Computed values

monoclinic (P21/c) Hf0.5Zr0.5O2 with Sr on 3.12% of the cation sites and compensating vacancies on 1.56% of the O sites, clamped to the polar phase's (111) plane at 0% biaxial strain, in its own lowest orientation, one quasi-random Zr16Hf15SrO63 cell; r²SCAN+rVV10 (remark: the monoclinic phase is strongly distorted); mass density 7.671 g/cc; effective infrared-active mode frequency 247 cm⁻¹
In₂O₃(111) (bixbyite, Ia-3, fluorinated surface, 3.4 F/nm²), reaction InBr2* + F* + SiBr4(g) → InBr3* + SiFBr3(g) at a top In atom (originally bonded to 3 O and 3 F), 1.78 nm² cell; rev-vdW-DF2//r²SCAN+rVV10 (remark: not checked against measurements; a state may be metastable); reaction energy of the ligand's uptake -0.86 eV
Ir (iridium) (Fm-3m), C bound to a monovacancy; PBEsol on rescaled r²SCAN geometries (remark: not checked against measurements); log10 of the vacancy concentration per host atom required to trap 50% of the C at 100 °C -16.2; log10 of the vacancy concentration per host atom required to trap 50% of the C at 400 °C -9.4; log10 of the vacancy concentration per host atom required to trap 50% of the C at 800 °C -6.2
a-SiO₂ with a surface OH coverage of 4.1 per nm², reaction O-H* + Ru(PhEt)(Et-chd) → O-Ru(PhEt)(Et-chd·H)* (Ru(PhEt)(Et-chd) = (1-ethyl-1,4-cyclohexadiene)(ethylbenzene)ruthenium) at a full inhibitor layer of butylphosphonic acid (bound by BuPO3H2 + OH* → PC4H10O3* + H2O; 3.4 per nm²), 1.45 nm² cell, gas at 10 Pa; transition-state theory on optB88-vdW//r²SCAN+rVV10 (remark: not checked against measurements; a structure isn't fully relaxed; from a constrained structure, not a true saddle; one patch of a glass that a learned potential made; the slab has a lower form; with estimated vibrations); log10 of the forward rate constant from the adsorbed state (s⁻¹) at 250 °C -48.1
amorphous InGaZnO₄ surface at a coverage of 6.9 OH per nm², adsorbed product of the step O-H* + O-ZnEt* → (O)2Zn* + C2H6 (earlier: ZnEt2 binds at O-H and loses Et as C2H6), coverage 0.86 per nm²; r²SCAN on r²SCAN+rVV10 geometries (remark: one small patch, and a learned potential made the glass; the surface is metastable, as it has a lower form; the product may have lower forms); vacuum level (VL) shift due to the adsorbate, referenced to the adsorbate-free surface 0.17 eV
CuAl₂ (copper dialuminide) (I4/mcm), isolated [100] nanowire with a diameter of 1.48 nm, made, 72 atoms per repeat, as Al48Cu24, 300 K, current along the wire; r2SCAN meta-GGA (remark: not checked against measurements; partly reconstructed from the ideal cut; the k-mesh may miscount a channel); ballistic Landauer conductance at μ − EF = -0.2 eV 11.0 G₀; ballistic Landauer conductance at μ − EF = -0.1 eV 11.1 G₀; ballistic Landauer conductance at μ − EF = +0.1 eV 11.8 G₀; ballistic Landauer conductance at μ − EF = +0.2 eV 10.0 G₀
gas-phase reaction PCl2(OiPr) → PCl2 + OiPr; a collision-limit estimate on PBE0-D3(BJ) (remark: not checked against measurements); log₁₀ of the upper-bound high-pressure-limit rate coefficient in s⁻¹ at 200 °C -19.0; log₁₀ of the upper-bound high-pressure-limit rate coefficient in s⁻¹ at 300 °C -12.2; log₁₀ of the upper-bound high-pressure-limit rate coefficient in s⁻¹ at 400 °C -7.4
a parallel bilayer of GaSe-type AlTe on InSe in AbbA CaaC stacking, sites lettered from the bottom, anions in capitals, strained to a common lattice; r²SCAN+rVV10 (remark: not checked against measurements); energy difference ΔE from the AbbA BccB stacking order 2.12 meV per unit cell; spacing of the atomic planes bounding the van der Waals gap 3.357 angstrom; out-of-plane potential difference (top minus bottom, in vacuum) 117.9 mV; in-plane rigid-layer mode frequency 12.5 cm⁻¹; interlayer breathing mode frequency in the rigid-layer approximation 23.0 cm⁻¹; sheet density of electrons donated by the lower layer to the upper layer -3.17 ×10¹² cm⁻²